Simulation summary

* hafnium tantalum titanium silicide (HfTaTi$_6$Si$_8$) (space group Pmm2, No. 25): r2SCAN meta-GGA density of states within about 0.4 eV of the Fermi level 0.545 states/eV per atom
* ordered Cd$_{0.5}$Zn$_{0.5}$Ga$_2$O$_4$ (space group F$\bar{4}$3m, No. 216): GGA-PBE mean electron effective mass 0.22 m_e